compound & system & method & remark & result \\
\hline
Ti substituting for Al at the coincidence interface of Al3Sc(111) with N-terminated wurtzite AlN(000-1) & substituting on the most compressed Al site, one solute atom per 1.16 nm², matched at 4:13 surface cells, rotated by 13.9°, AlN strained by 3.2% and 3.2% & r2SCAN & not checked against measurements; an idealized interface, with no sites tried inside the AlN & E_seg vs. substitutional solute in bulk Al3Sc (E_seg < 0: segregation favored) -0.29 eV \\
substitutional Co on the Al site at the Σ5 (310)[001] symmetric tilt grain boundary in L1₂-ordered Al3Sc & solute swapped for an Al atom 0.4 Å from the plane of the boundary, one per 1.06 nm² of boundary area & r2SCAN & not checked against measurements & E_seg vs. substitutional solute in bulk Al3Sc (E_seg < 0: segregation favored) -0.67 eV \\
manganese substituted for aluminum at the coincidence-site-lattice (CSL) interface of Al3Sc(111) and Ti(0001) & areal solute density 1/0.87 nm⁻², commensurate 1:4 surface cells, θ = 0°, ε(Ti) = -1.6%, -1.6% & PBEsol & not checked against measurements; an idealized interface, with no sites tried inside the Ti & energy of the solute at its most stable segregation site minus that on a substitutional site in bulk Al3Sc 0.16 eV \\
Cu on the Sc site at the coincidence interface between Al3Sc(111) and Ta-terminated TaN(0001) in the WC structure & substitutional on Sc (3.6 Å from the interface plane, one solute per 0.87 nm²), 1:4 commensurate cells, misorientation 0°, TaN strains -1.6% and -1.6% & r2SCAN & not checked against measurements; an idealized interface, with no sites tried inside the TaN & E_seg vs. substitutional solute in bulk Al3Sc (E_seg < 0: segregation favored) -0.06 eV \\